Calculated properties

1. Hf₇CrZn₄N₄ [Cm]: r2SCAN average distance between Cr and its 3 nearest neighbours 2.102 Å, average distance between Hf and its 3 nearest neighbours 2.226 Å
2. MoMnIrSi [F4̄3m], (110) facet, 6.3 Å film: r2SCAN (remark: doubtful) work function φ 4.56 eV